Calculated properties

formula & symmetry & case & functional & result \\
\hline
BaPdAuAl2 & P4/nmm & 197Au Mössbauer spectrum & r2SCAN meta-GGA & Mössbauer quadrupole splitting of gold -0.12 mm/s; EFG tensor eigenvalue V$_{zz}$ for Au -1.13 ×10²¹ V/m²; EFG asymmetry (Au) 0.00 \\
ZnRhF6 & R-3 & - & GW (G₀W₀@HSE06) & theoretical E$_{gap}$ 3.8 eV \\
Ca4GeSb & C2/c & - & r2SCAN meta-GGA & EFG tensor eigenvalue V$_{zz}$ for Ge 13.1 ×10²¹ V/m²; EFG asymmetry (Ge) 0.26; magnitude of the Ge quadrupole coupling constant 62.0 MHz; highest ν$_{NQR}$(Ge) 10.3 MHz; EFG tensor eigenvalue V$_{zz}$ for Sb 7.06 ×10²¹ V/m²; EFG asymmetry (Sb) 0.71 \\
Ba$_{2}$ScCmO$_{6}$ & Fm$\bar{3}$m & - & HSE06 hybrid DFT & theoretical E$_{gap}$ 0.3 eV \\